DFT results

1. Si(001)-(2×1) with no spectator adsorbates around the reaction site, reaction Ga(CH3)2* → GaCH3* + CH3* (decomposition of an adsorbed fragment; the group's CH3 moves to a surface Si atom that is three or more bonds from its site, and its Ga atom bonds to a surface Si atom that is two bonds from its site) at the two atoms of one dimer (Si-Ga(CH3)2 and Si-CH3), 2.36 nm² simulation cell: RPBE//r²SCAN+rVV10 (remark: not checked against measurements) reaction energy for forming the product at the most favorable site found -1.19 eV
2. methylated amorphous SiO2 with 2.8 × 10¹⁴ Si-CH3/cm² and 1.4 × 10¹⁴ OH/cm² (SiOCH model), reaction O-H* + SiMe3(NEt2) → O-SiMe3* + HNEt2 (SiMe3(NEt2) = (diethylamino)trimethylsilane), 1.45 nm² periodic slab model: HSE06-D3(BJ)//r²SCAN+rVV10 (remark: not checked against measurements; one patch of a glass that a learned potential made; the slab may have a lower form) reaction energy with the products still adsorbed, referenced to the separated reactants -1.59 eV, reaction energy between isolated reactants and isolated products -1.11 eV, by-product desorption energy 0.47 eV
3. a-Al2O3 (7.2 OH/nm²), reaction [C4H9O3P]H* + Ru(EtCp)2 → [C4H9O3P]Ru(EtCp)* + EtCpH (Ru(EtCp)2 = bis(ethylcyclopentadienyl)ruthenium) at a full inhibitor layer of butylphosphonic acid (bound by BuPO3H2 + OH* → PC4H10O3* + H2O; 5.4 per nm²), 1.11 nm² periodic slab model: r²SCAN+rVV10 (remark: not checked against measurements; one patch of a glass that a learned potential made; the reference layer relaxed to a lower form; the slab has a lower form) reaction energy with the products still adsorbed, referenced to the separated reactants 2.32 eV
4. borosilicate glass with four B to 15 Si (modelled as Si30B8O72), reaction Si-O + HF → Si-F + H-O of one molecule with one Si-O bond, at one 1.63 Å bond picked for a low product, with the attacked Si bonded to 4 O, and the leaving O to 1 B and 1 Si at an angle of 137° to the bond: r²SCAN on r²SCAN+rVV10 geometries (remark: the same calculation in r2SCAN+rVV10 missed its lab check on reaction energies; the glass is a bond-switching model) energy of the product minus that of the free molecule plus the empty glass -0.92 eV